{"compound": "ReMoS4", "system": "sheet", "method": "GGA-PBE", "workfunction [eV]": 4.30}
{"compound": "NbWS2Te2", "system": "2D form, in-plane ε_xx = ε_yy = +0.5%", "method": "rVV10", "remark": "doubtful", "workfunction [eV]": 4.92}
{"compound": "ZnSc2S4", "system": "sheet, on the lattice of ZnAl2S4", "method": "PW91", "remark": "doubtful", "workfunction [eV]": 6.82}
{"compound": "MgFeClBr3", "system": "2D form, uniaxial strain ε_yy = +4%, y in-plane and ⊥ shortest lattice vector", "method": "WC", "workfunction [eV]": 5.13}